DFT results

Task: estimate the DFT-PBEsol result for a sheet of Y3I2Cl (remark: doubtful: the cell and its end members may not have kept one structure).
Answer: mixing enthalpy ΔH_mix with respect to YCl and YI in the same 2D structure -4.804 meV/atom